{"compound": "orthorhombic Ag1 Cd2 Ga1 O4", "space_group": "Pmn2_1, #31", "method": "SG4", "mean atomic volume [Å³/atom]": 14.8}